DFT results

Within r²SCAN+SOC, the (11-20) GaInPSb surface (space group R3m) (slab thickness = 6.4 Å) (remark: doubtful: it includes the strain energy of another functional's geometry) is found to have a surface energy σ of 0.43 J m-2.

The (110) surface of AlSb (space group F-43m) (8.7 Å film) was studied in optB86b-vdW (remark: doubtful: it includes the strain energy of another functional's geometry), where its surface energy σ equals 0.71 J m-2.

Within PBEsol, the (010) surface plane of diruthenium phosphide (Ru2P) (space group Pnma) (slab thickness = 5.8 Å) is found to have a surface energy σ of 2.45 J m-2.

The (110) surface of Mg4ZnO5 (space group I4/m) (18.9 Å film) was studied in rigid-ion Morse (force field), where its surface energy σ equals 1.64 J m-2.

the (101) CdCaF4 surface (space group P4/mmm) (slab thickness = 6.4 Å) was studied in PBE, where its surface energy σ equals 0.34 J m-2.

Within SevenNet-0 (machine-learned potential), the (11-20) wurtzite beryllium telluride surface (space group P63mc) (slab thickness = 16.0 Å) is found to have a surface energy σ of 0.39 J m-2.

Within PBE, the (100) surface plane of zirconium monogermanide (ZrGe) (space group Pnma) (slab thickness = 7.1 Å) is found to have a surface energy σ of 1.97 J m-2.

the (100) AgLi2Sb surface (space group Cmcm) (slab thickness = 12.1 Å) was studied in revPBE+D3(BJ) (remark: doubtful: it includes the strain energy of another functional's geometry), where its surface energy σ equals 0.84 J m-2.